Task: estimate the r2SCAN meta-GGA result for an O substitutional on N (site 3 of 4) in W<sub>5</sub>Ti<sub>2</sub>C<sub>3</sub>N<sub>4</sub> (P3m1, No. 156) (8.33% O doping).
Answer: electronic density of states near the Fermi level (within about 0.4 eV) 0.351 states/eV per atom

Q: What does optB88-vdW give for Mo substituting for Mn in Hf2MnB2 (P4/mbm) (1 in 6)?
A: The electronic density of states near the Fermi level (within about 0.4 eV) is 0.445 states/eV per atom.

Task: estimate the r2SCAN meta-GGA result for a Mn substitutional on Ag in AgRhBa<sub>2</sub>N (P4/mmm, No. 123) (substitution level 1/6).
Answer: electronic density of states near the Fermi level (within about 0.4 eV) 0.433 states/eV per atom, DOS spin polarization near E<sub>F</sub> -8.35 %, total spin moment m<sub>s</sub> of the cell 4.782 μB and largest atomic spin magnetic moment 4.759 μB

Task: estimate the r2SCAN meta-GGA result for a Nb substitutional on Al in B2 AlPd (substitution level 1/16).
Answer: electronic density of states near the Fermi level (within about 0.4 eV) 0.414 states/eV per atom

Q: What does HSE06 hybrid DFT give for WSc<sub>6</sub>Si<sub>7</sub> (P-1, No. 2) (two dopants in close proximity) (remark: doubtful: the average over energy may be far from the value at the Fermi level itself, and can even change the other way)?
A: The electronic density of states near the Fermi level (within about 0.4 eV) is 0.362 states/eV per atom.

Q: What does GGA-PBEsol give for a neutral Ba vacancy (next to 10 Ga and 2 Sn) in SnGa<sub>3</sub>Ba<sub>2</sub> (Pmm2, No. 25) (cell size N<sub>atoms</sub> = 24)?
A: The electronic density of states near the Fermi level (within about 0.4 eV) is 0.491 states/eV per atom.

Q: What does HSE06 hybrid DFT give for a Cr substitutional on Au in L12 Cu<sub>3</sub>Au (substitution level 1/8)?
A: The electronic density of states near the Fermi level (within about 0.4 eV) is 0.222 states/eV per atom, the DOS spin polarization near E<sub>F</sub> is -1.59 % and the largest atomic spin magnetic moment is 3.927 μB.

Q: What does r2SCAN meta-GGA give for Au<sub>18</sub>Pt<sub>2</sub>Pd<sub>13</sub> (P1, No. 1) (middle dopant pair)?
A: The electronic density of states near the Fermi level (within about 0.4 eV) is 0.683 states/eV per atom.

Task: estimate the r2SCAN meta-GGA result for neutral Ga on the Y site in Ga<sub>3</sub>Cu<sub>4</sub>AgY<sub>2</sub> (P-4m2, No. 115) (cell size N<sub>atoms</sub> = 30).
Answer: electronic density of states near the Fermi level (within about 0.4 eV) 0.464 states/eV per atom

Task: estimate the r²SCAN+SOC result for a neutral Si vacancy (site 2 of 2) in Ti<sub>3</sub>TaSi<sub>2</sub>Ge<sub>2</sub> (Pmm2, No. 25) (cell size N<sub>atoms</sub> = 32).
Answer: electronic density of states near the Fermi level (within about 0.4 eV) 0.597 states/eV per atom

Q: What does BEEF-vdW give for MnRu3In4Sn4 (P4)?
A: The electronic density of states near the Fermi level (within about 0.4 eV) is 0.691 states/eV per atom, the DOS spin polarization near E<sub>F</sub> is -8.19 % and the largest atomic spin magnetic moment is 2.843 μB.

Q: What does HSE06 hybrid DFT give for a neutral Pd vacancy in Ni<sub>4</sub>PdPt (F-43m, No. 216) (cell size N<sub>atoms</sub> = 24) (remark: doubtful: the run may have ended in a false, metastable or unconverged electronic or spin state)?
A: The electronic density of states near the Fermi level (within about 0.4 eV) is 0.412 states/eV per atom, the DOS spin polarization near E<sub>F</sub> is -50.01 %, the total spin moment m<sub>s</sub> of the cell is 15.42 μB and the largest atomic spin magnetic moment is 1.027 μB.

Q: What does GAM give for a W substitutional on Sn in A15 SnTa<sub>3</sub> (substitution level 1/8)?
A: The electronic density of states near the Fermi level (within about 0.4 eV) is 0.901 states/eV per atom.

Q: What does HISS give for neutral interstitial N in NiIr<sub>9</sub>Ti<sub>2</sub> (P4/mmm, No. 123) (cell size N<sub>atoms</sub> = 48)?
A: The electronic density of states near the Fermi level (within about 0.4 eV) is 0.514 states/eV per atom.

Q: What does vdW-DF3-opt2 give for In<sub>4</sub>Cu<sub>5</sub>Ni<sub>3</sub> (P-3m1, No. 164)?
A: The electronic density of states near the Fermi level (within about 0.4 eV) is 0.417 states/eV per atom.

Task: estimate the r2SCAN meta-GGA result for neutral Mn on the Ge site (site 1 of 3) in Mn<sub>6</sub>HfGe<sub>6</sub> (P6/mmm, No. 191) (cell size N<sub>atoms</sub> = 39).
Answer: electronic density of states near the Fermi level (within about 0.4 eV) 0.412 states/eV per atom, DOS spin polarization near E<sub>F</sub> -1.90 %, total spin moment m<sub>s</sub> of the cell 42.08 μB and largest atomic spin magnetic moment 3.384 μB